DFT results

PBE predicts that a neutral oxygen vacancy (site 4 of 8) in ordered Hf₀.₂₅Zr₀.₅Ti₀.₂₅O₂ [Pm] (24-atom cell) has a maximum host-atom displacement Δr_max of 0.227 Å. LDA predicts that the (0001) facet of ScAu₃ [P6₃/mmc] (7.2 Å film) has a workfunction of 4.67 eV. Measurements on bulk ZnGeN2 (Pna21) find a band gap of 3.2 eV. BLYP predicts that the (112̄0) facet of ZnGeN₂ [R3m] (9.7 Å film) has a calculated minimum vertical band gap of 0.334 eV. PBE predicts that the (110) facet of HInO₂ [Pmn2₁] (13.6 Å film) has a z_max − z_min of the slab's atomic positions of 12.06 Å and a minimum atomic pair distance r_min of 1.002 Å. As measured, bulk SiC (4H, P63mc) has a band gap of 3.2 eV (300 K). HSE06@PBE predicts that the (101̄0) facet of 4H-SiC (5.4 Å film, hydrogen-capped) has a calculated energy gap of 4.22 eV. HSE06@PBE predicts that Cd₆Te₂S₃Se [Cm] has a calculated energy gap of 1.35 eV. CHGNet 0.3.0 (machine-learned potential) gives the (001) surface of TiGeO4 [P21/c] (7.4 Å film) an E_surf of 0.82 J/m². Experimentally, undoped HfSiO4 (amorphous) has a band gap of 6.0 eV. LDA predicts that neutral silicon on the hafnium site in HfSiO₄ [I4₁/amd] (36-atom cell) has a calculated largest Eg near the Fermi energy of 3.130 eV and a calculated E_gap (HOMO-LUMO) of 3.130 eV. HSE06@PBE gives a thin film exposing the (110) face of BP (about 10 Å thick) an electron affinity χ of 4.77 eV. r²SCAN predicts that a neutral Sn vacancy (6-fold site) in spinel Sn3N4 [Fd-3m] (28-atom cell) has a mean outward NN displacement Δr around the defect of 0.153 Å and a maximum host-atom displacement Δr_max of 0.171 Å. PET-MAD-S 1.6 (machine-learned potential) gives Si₄Ge₃C [P4̄3m] a maximum zone-centre vibrational frequency of the computational cell of 585.2 cm^-1 and a mixing enthalpy with respect to F4̄3m SiGe and F4̄3m SiC of 264.3 meV/atom. PW91 predicts that Sr₂Hf₂Pb₂Bi [Cc] has a density of states N(E) averaged over approximately EF ± 0.4 eV of 0.726 states/eV per atom.